Calculated properties

Ba2Ag3Se2P2 [I4/mmm] was studied in r2SCAN meta-GGA, where its energy of formation equals -0.68 eV/atom. Within GGA-PBEsol, PdAu6Al [I4/mmm] is found to have an energy of formation of -0.22 eV/atom.